Computed values

perovskite SrTiO3 with 2 Er substituting for Ti and 1 O vacancy per 8 formula units, most stable configuration found, fully relaxed, P1 symmetry, pseudocubic a ≤ b ≤ c by PBEsol on r²SCAN+rVV10 geometries (remark: not checked against measurements) -> average Born effective charge of Sr along the a axis 2.47 e, mean Born effective charge Z*bb of Sr 2.56 e, mean strontium Born dynamical charge along c 2.57 e, average Born effective charge of Ti along the a axis 5.59 e, mean Born effective charge Z*bb of Ti 5.79 e, mean titanium Born dynamical charge along c 4.94 e
perovskite-phase SrZrO3 with 1 yttrium substituted for zirconium and 1 hydrogen interstitial for every 8 formula units, most stable configuration found, fully relaxed, P1 symmetry, pseudocubic a ≤ b ≤ c by PBEsol on r²SCAN+rVV10 geometries (remark: not checked against measurements) -> average Born effective charge of Sr along the a axis 2.41 e, mean Born effective charge Z*bb of Sr 2.54 e, mean strontium Born dynamical charge along c 2.51 e, average Born effective charge of Zr along the a axis 5.86 e, mean Born effective charge Z*bb of Zr 5.65 e, mean zirconium Born dynamical charge along c 5.82 e
perovskite-type SrHfO3 co-doped on the Sr sublattice with 1 Bi and 1 Li per 8 formula units, Pm-symmetry configuration, lowest in energy of those found, stress σ = 0, pseudocubic directions with c ≥ b ≥ a by PBEsol on r²SCAN+rVV10 geometries (remark: not checked against measurements) -> average Born effective charge of Sr along the a axis 2.44 e, mean Born effective charge Z*bb of Sr 2.57 e, mean strontium Born dynamical charge along c 2.58 e, average Born effective charge of Bi along the a axis 4.28 e, mean Born effective charge Z*bb of Bi 3.77 e, mean bismuth Born dynamical charge along c 4.60 e